amorphous In-Ga-Zn oxide (In:Ga:Zn = 1:1:4), Zn atom (bonded to 4 O; 3.17 Å from the defect) at an O vacancy with one H 2.9 Å away (charge -1; as H on metal; the missing O was bonded to 4 Zn; the metals nearest to the vacant site are Zn at 1.1 Å, Zn at 1.6 Å, Zn at 2.2 Å, Zn at 3.2 Å and Zn at 3.3 Å) by LAK on r2SCAN geometries (remark: such values missed their lab check; a learned potential made the glass; metals trap two of the electrons, and in HSE06 such forms are almost never as stable as charge +1; includes a lasting rearrangement of the glass) => QCC C_Q for Zn-67 36.2 MHz
elementary step CH₃CH₂OH* → CH₂CH₂OH* + H* on EtCp-covered Rh(111) (1.9 EtCp nm⁻²), 1.57 nm² cell by harmonic transition-state theory on r2SCAN+rVV10//rev-vdW-DF2 (remark: the same calculation in rev-vdW-DF2 missed its lab check on clean surfaces' barriers; any barrier to entering the layer is left out; the slab's lower magnetic state isn't used) => log10 of the reactive sticking coefficient at 300 °C, neglecting site blocking by the layer -3.8
BaTiO₃ perovskite, (111) film at -2% biaxial strain, space group R3m, pseudocubic axes a ≤ b ≤ c by r2SCAN+rVV10 (remark: this method missed its lab check; the cell is polar, so this may be a frozen ferroelectric's response; r2SCAN+rVV10 missed a lab check of how strain shifts anatase's soft mode) => relative weight of the soft mode in the phonon part of the permittivity (E ∥ a) 0.61, soft-mode dielectric strength normalised to the sum over all polar phonons (E ∥ b) 0.61
amorphous In-Ga-Zn oxide (In:Ga:Zn = 3:1:1), O atom (bonded to 3 In; 2.52 Å from the defect) at an O vacancy with one H 2.8 Å away (charge -1; as H on metal; the missing O was bonded to 3 In and 1 Ga; the metals nearest to the vacant site are Ga at 1.4 Å, In at 2.0 Å, In at 2.5 Å, In at 3.6 Å and Ga at 3.9 Å) by r2SCAN meta-GGA (remark: such values missed their lab check; a learned potential made the glass; metals trap two of the electrons, and in HSE06 such forms are almost never as stable as charge +1) => ¹⁷O C_Q 4.59 MHz, electric-field-gradient (EFG) asymmetry η 0.66
rutile SnO2 (P42/mnm), N on O's site, net spin 1 μB at charge +4 and 2 μB at charge +3, in a metastable form at charge +4 by HISS (remark: it has rearranged away from the named sites; the same atoms are lower as another defect; one charge is never the lowest (negative U); an unsure charge correction; one vibration describes it poorly; such barriers missed their lab check, and real ones can be far lower) => classical thermal barrier for hole capture from the 1D configuration-coordinate model, starting charge state +3 0.42 eV
Al₂Pt (No. 225), F bound to the Pt vacancy, F next to 2 Al by r2SCAN meta-GGA (remark: not checked against measurements; the lowest interstitial has a host atom off its site, which may take a high barrier to reach; in the undisturbed crystal it would dissolve less, bind to vacancies more strongly and perhaps move faster) => Eb of interstitial F to the vacancy (no ZPE, Eb > 0 for attraction) 1.80 eV, interstitial F–vacancy binding energy including zero-point energy (positive = attractive) 1.81 eV
c-BAs, Cu on B's site, in its lowest form at each charge by r2SCAN meta-GGA (remark: the spin is unsure; not checked against measurements) => lowest principal value of the force dipole tensor at defect charge q = 0 (positive when it dilates the crystal) 6.7 eV, P2 (q = 0), elastic dipole tensor eigenvalue with P1 ≤ P2 ≤ P3 (positive for expansion) 7.2 eV, largest principal value of the elastic dipole tensor in charge state 0 (positive for lattice expansion) 15.7 eV
monoclinic (P21/c) ZrO2 with Y on 6.25% of the cation sites and H on 3.12% of the anion sites, stress-free, one quasi-random Zr30Y2O62H2 cell by DFT (PBEsol) (remark: not checked against measurements) => smallest pseudocubic lattice constant 5.150 angstrom, intermediate edge length of the pseudocubic cell 5.208 angstrom, longest pseudocubic axis 5.317 angstrom